DFT results

Compound & Symmetry & Case & Theory & Remark & Result & experiment \\
\hline
TaNbC2 & P-6 & -3% biaxial strain in the (10-10) plane, other dimensions held & PBE & - & average DOS within approximately ±0.4 eV of the Fermi level 0.558 states/eV per atom & - \\
Ta₈N₅ & P4/mmm & - & PBEsol & - & average DOS within approximately ±0.4 eV of the Fermi level 0.525 states/eV per atom & - \\
NbSSe & P6̄m2 & uniaxial [0001] strain of -1.5% & GFN1-xTB (tight binding) & - & average DOS within approximately ±0.4 eV of the Fermi level 1.030 states/eV per atom; strain energy 2.082 meV/atom; uniaxial stress σ (positive in tension) -2.566 GPa & - \\
Nb₂RuIrO₈ & Cmmm & - & PBE & - & average DOS within approximately ±0.4 eV of the Fermi level 0.477 states/eV per atom; spin polarization around the Fermi energy -24.38 %; maximum local spin moment 0.619 Bohr magnetons & - \\
MoSiC₂ & P3m1 & - & RPBE & - & average DOS within approximately ±0.4 eV of the Fermi level 0.427 states/eV per atom & - \\
W₃Ru₈Al & R3m & lattice fixed to that of Nb₃Ru₈Al & revPBE & - & average DOS within approximately ±0.4 eV of the Fermi level 1.199 states/eV per atom & - \\
Ti₃Ta₂Al₁₁ & P4mm & uniaxial [100] strain of +1.2% & PBE & - & average DOS within approximately ±0.4 eV of the Fermi level 0.408 states/eV per atom & - \\
ordered Hf₀.₂₅Ti₁.₇₅N & Imm2 & shear strain of +0.75% between the [010] and [001] directions & PBEsol & - & average DOS within approximately ±0.4 eV of the Fermi level 0.499 states/eV per atom; strain energy 0.101 meV/atom; shear component of the stress tensor 0.351 GPa & - \\
Ru₅CuAl₆ & Cmmm & - & LDA & - & average DOS within approximately ±0.4 eV of the Fermi level 0.495 states/eV per atom & - \\
ZrRe₂ & P6₃/mmc & - & AM05 & - & average DOS within approximately ±0.4 eV of the Fermi level 0.942 states/eV per atom & - \\
TiMn₆Al₃As₃ & P6̄m2 & - & LDA & - & average DOS within approximately ±0.4 eV of the Fermi level 0.807 states/eV per atom; spin polarization around the Fermi energy 16.35 %; maximum local spin moment 1.886 Bohr magnetons & - \\
WMoN2 & Cc & -1% biaxial strain in the (001) plane & r2SCAN & - & average DOS within approximately ±0.4 eV of the Fermi level 0.341 states/eV per atom; strain energy 3.903 meV/atom; average in-plane stress (σ_xx + σ_yy)/2 (tensile > 0) -5.652 GPa & - \\
cubic palladium diselenide & - & - & TPSS & - & average DOS within approximately ±0.4 eV of the Fermi level 0.586 states/eV per atom & - \\
Cu₃SnO & P4̄m2 & - & PBE+U & doubtful & average DOS within approximately ±0.4 eV of the Fermi level 0.434 states/eV per atom & - \\
HfZrTi₄N₆ & C2/m & - & PBEsol & - & average DOS within approximately ±0.4 eV of the Fermi level 0.367 states/eV per atom; arithmetic mean of the Voigt and Reuss shear moduli 182.0 GPa; modulus of elasticity (Hill average) 449.8 GPa; ν_VRH 0.236; longitudinal sound speed in the polycrystalline material 8.388 km s⁻¹; transverse wave speed c_T in a polycrystalline solid 4.931 km s⁻¹ & - \\
SnSi3 & P3m1 & +4.5% shear strain between [11-20] and [0001] & optB88-vdW & - & average DOS within approximately ±0.4 eV of the Fermi level 0.166 states/eV per atom & - \\
pyrite-type osmium diselenide & - & ε_biax = -2.4% in the (001) plane & PBE & - & average DOS within approximately ±0.4 eV of the Fermi level 0.079 states/eV per atom & - \\
TaIr₂WO₈ & Cmm2 & - & PBEsol & - & average DOS within approximately ±0.4 eV of the Fermi level 0.301 states/eV per atom & - \\
CoNi₄Al₇ & P2/m & at p = 4 GPa & PBE & - & average DOS within approximately ±0.4 eV of the Fermi level 0.473 states/eV per atom & - \\
ordered Nb₀.₇₅Ta₀.₂₅O₂ & C222 & at p = 8 GPa & PBE & doubtful: the average over energy may be far from the value at the Fermi level itself, and can even change the other way & average DOS within approximately ±0.4 eV of the Fermi level 0.190 states/eV per atom & - \\
HfZr3S8 & P4/mmm & at 5 GPa & r2SCAN & - & average DOS within approximately ±0.4 eV of the Fermi level 0.142 states/eV per atom & - \\
Sc₄Co₇Ge₆ & Im3̄m & - & r2SCAN & - & average DOS within approximately ±0.4 eV of the Fermi level 0.545 states/eV per atom & - \\
ReW₂O₉ & P3̄m1 & - & PBE & - & average DOS within approximately ±0.4 eV of the Fermi level 0.141 states/eV per atom & - \\
MnPt₃ & P4/mmm & lattice fixed to that of MnZn₃ & PBE & - & average DOS within approximately ±0.4 eV of the Fermi level 0.879 states/eV per atom; maximum local spin moment 3.580 Bohr magnetons & unstrained MnPt3 (phase not stated): ordered moment = 3.6 μB (for Mn, 77 K, atomically ordered) \\